Calculated properties

formula	space group	system	measured	method	remark	result
ZnCuZrMg	F-43m, #216	-	-	DFT-HSE06	without LO-TO splitting	top optical phonon 263 cm⁻¹
ReSi (rhenium monosilicide)	P2_13, #198	-	-	DFT (LDA)	-	density of states within about 0.2 eV of the Fermi level 0.637 states/eV per atom
BaGe3Si	I4mm	-	-	PET-MAD-S 1.6 (machine-learned potential)	doubtful: it relaxed to a cell whose proportions differ from the given one's by over 8%	lowest optical phonon at the zone centre (negative if imaginary) 79.23 cm⁻¹
Mg5ZnO6	P-6m2	+1% biaxial strain in the (11-20) plane	-	DFT-PBEsol	without LO-TO splitting	top optical phonon 601 cm⁻¹
LuAcS3	Cmcm, #63	-	-	DFT-PBEsol	-	mean electron mass 0.46 electron masses
BeMg2N2	I4/mmm, #139	-	-	DFT-PBEsol	-	volume 10.6 Å³ per atom
CaBr3	P-1, #2	-	-	DFT-PBEsol	-	static permittivity 11.0
rhombohedral potassium niobium oxide	-	under biaxial strain of +2% in the (11-20) plane, other dimensions fixed	-	DFT-HSE06	-	calculated band gap 3.91 eV
C40 NbSi2	P6422	-	band gap = 0 eV (a metal, no gap)	HISS+SOC	-	calculated band gap 0.00 eV
AlCsSeS	Ama2, #40	uniaxially strained by -0.5% along [001]	-	MS2	-	calculated band gap 3.61 eV
RhLi2O2F	P-3m1, #164	-	-	DFT-r2SCAN	-	calculated band gap 2.15 eV
ordered IrAl0.5Ga0.5	Fm-3m, #225	-	-	PET-OMat-S (machine-learned potential)	-	volume 14.0 Å³ per atom
AgYSe2	P-42_1m, #113	-	-	DFT-PBEsol	-	volume 23.5 Å³ per atom
CaSrPCl	P3m1, #156	-	-	PET-OMAD-S+D3(BJ) (machine-learned potential)	-	lowest optical phonon at the zone centre (negative if imaginary) 106.0 cm⁻¹; mean lattice thermal conductivity at 300 K 5.197 W/(m K); lattice thermal conductivity across the c axis at 300 K 6.599 W/(m K); lattice thermal conductivity along the c axis at 300 K 2.393 W/(m K); mean lattice thermal conductivity at 300 K with a single isotope of each element 5.245 W/(m K)
InNa3P2	Ibam, #72	-	-	DFT-r2SCAN	without LO-TO splitting	top optical phonon 294 cm⁻¹
MgSrBa2	P4/mmm, #123	-	-	DFT-PBEsol	-	lowest optical phonon at the zone centre (negative if imaginary) 57.08 cm⁻¹; resistivity from phonons at 300 K (in the basal plane) 52.85 μΩ cm; resistivity from phonons at 300 K (along c) 131.9 μΩ cm; electron-phonon coupling constant λ 0.330; electrons' mean free path at 300 K 4.880 nm